Computed values

We ran r²SCAN on LiZrNiGa (space group F-43m) and found that its root-mean-square displacement of Li along one axis at 0 K is 0.079 Å, its root-mean-square displacement of Zr along one axis at 0 K is 0.035 Å, its root-mean-square displacement of Ni along one axis at 0 K is 0.041 Å and its root-mean-square displacement of Ga along one axis at 0 K is 0.040 Å. When Na2HfCl6 (space group R-3) is calculated with r2SCAN+rVV10, the root-mean-square displacement of Na along one axis at 0 K is 0.079 Å, the root-mean-square displacement of Hf along one axis at 0 K is 0.039 Å and the root-mean-square displacement of Cl along one axis at 0 K is 0.063 Å. When ErCoO3 (space group Pnma) is calculated with r2SCAN+U, the root-mean-square displacement of Er along one axis at 0 K is 0.029 Å, the root-mean-square displacement of Co along one axis at 0 K is 0.032 Å and the root-mean-square displacement of O along one axis at 0 K is 0.051 Å. We ran r²SCAN on SrRuF6 (space group P-1) and found that its root-mean-square displacement of Sr along one axis at 0 K is 0.046 Å, its root-mean-square displacement of Ru along one axis at 0 K is 0.035 Å and its root-mean-square displacement of F along one axis at 0 K is 0.066 Å. We ran r²SCAN on IrAl3 (space group P6_3/mmc) and found that its root-mean-square displacement of Ir along one axis at 0 K is 0.029 Å and its root-mean-square displacement of Al along one axis at 0 K is 0.051 Å. When spinel MnIn2O4 is calculated with r2SCAN+U, the root-mean-square displacement of Mn along one axis at 0 K is 0.043 Å, the root-mean-square displacement of In along one axis at 0 K is 0.033 Å and the root-mean-square displacement of O along one axis at 0 K is 0.054 Å. When Cu8O7 (space group Cm) is calculated with r²SCAN, the root-mean-square displacement of Cu along one axis at 0 K is 0.044 Å and the root-mean-square displacement of O along one axis at 0 K is 0.056 Å. When FeIn2PuO8 (space group Cmmm) is calculated with r2SCAN+U, the root-mean-square displacement of Fe along one axis at 0 K is 0.045 Å, the root-mean-square displacement of In along one axis at 0 K is 0.033 Å, the root-mean-square displacement of Pu along one axis at 0 K is 0.024 Å and the root-mean-square displacement of O along one axis at 0 K is 0.058 Å. We ran r2SCAN+rVV10 on Na3GdBr6 (space group P2_1/c) and found that its root-mean-square displacement of Na along one axis at 0 K is 0.085 Å, its root-mean-square displacement of Gd along one axis at 0 K is 0.041 Å and its root-mean-square displacement of Br along one axis at 0 K is 0.057 Å. We ran r²SCAN on W2Ga5 (space group P4/mbm) and found that its root-mean-square displacement of W along one axis at 0 K is 0.028 Å and its root-mean-square displacement of Ga along one axis at 0 K is 0.043 Å. When FrLiPo (space group P4/nmm) is calculated with r2SCAN+rVV10, the root-mean-square displacement of Fr along one axis at 0 K is 0.045 Å, the root-mean-square displacement of Li along one axis at 0 K is 0.102 Å and the root-mean-square displacement of Po along one axis at 0 K is 0.041 Å. When KOH·H2O (space group P2_1/c) is calculated with r²SCAN, the root-mean-square displacement of K along one axis at 0 K is 0.065 Å, the root-mean-square displacement of O along one axis at 0 K is 0.079 Å and the root-mean-square displacement of H along one axis at 0 K is 0.132 Å. When BiAl2Te4 (space group P4/nnc) is calculated with r2SCAN+rVV10, the root-mean-square displacement of Bi along one axis at 0 K is 0.039 Å, the root-mean-square displacement of Al along one axis at 0 K is 0.055 Å and the root-mean-square displacement of Te along one axis at 0 K is 0.042 Å. When NaBr·2H2O (space group P21/c) is calculated with r2SCAN+rVV10, the root-mean-square displacement of Na along one axis at 0 K is 0.074 Å, the root-mean-square displacement of O along one axis at 0 K is 0.083 Å, the root-mean-square displacement of H along one axis at 0 K is 0.160 Å and the root-mean-square displacement of Br along one axis at 0 K is 0.058 Å. We ran r2SCAN+U on NiVF6 (space group P-1) and found that its root-mean-square displacement of Ni along one axis at 0 K is 0.041 Å, its root-mean-square displacement of V along one axis at 0 K is 0.038 Å and its root-mean-square displacement of F along one axis at 0 K is 0.063 Å. We ran r2SCAN+U on LaFeTeO6 (space group P-31c) and found that its root-mean-square displacement of La along one axis at 0 K is 0.035 Å, its root-mean-square displacement of Fe along one axis at 0 K is 0.040 Å, its root-mean-square displacement of Te along one axis at 0 K is 0.029 Å and its root-mean-square displacement of O along one axis at 0 K is 0.057 Å.